Computed values

Al₆CuFe₆Mn₃ (#5); MACE-MPA-0 (machine-learned potential); volume per atom: 11.9 Å³/atom